Simulation summary

Q: What does isotropic Eliashberg theory in r2SCAN give for Ag₅Ge (R32)?
A: The superconducting transition temperature from isotropic Eliashberg theory is 1.2 K.

Q: What does isotropic Eliashberg theory in PBEsol give for RhH₂ (P6₃mc)?
A: The superconducting transition temperature from isotropic Eliashberg theory is 0.1 K.

Experiment gives PdH (Fm-3m) a superconducting temperature of 9 K (approximate, H/Pd about 1).
Task: estimate the isotropic Eliashberg theory in r2SCAN result for PdH (R3m).
Answer: superconducting transition temperature from isotropic Eliashberg theory 30.3 K

Task: estimate the isotropic Eliashberg theory in PBEsol result for RhCuH₂ (R-3m).
Answer: superconducting transition temperature from isotropic Eliashberg theory 1.8 K